First-principles data

## Ti3Pd2Al2 (No. 166), neutral Al-on-Ti antisite defect (Al_Ti) (next to 6 Al, 4 Pd and 4 Ti), 28-atom supercell
r2SCAN+D3(BJ)-ATM results
density of states within about 0.4 eV of the Fermi level: 0.534 states/eV per atom
spin polarisation near the Fermi level: 18.47 %
net spin moment of the cell: 12.88 μB
largest spin moment on one atom: 1.258 μB

## Nb2Pd9Sb (P4/mmm), neutral Pd-on-Nb antisite, 24-atom cell
r2SCAN-L results
density of states within about 0.4 eV of the Fermi level: 0.545 states/eV per atom